Simulation summary

tetragonal Sc₆Cu₄AlIn in I4/mmm
functional: r2SCAN+rVV10
volume per atom: 18 Å^3/atom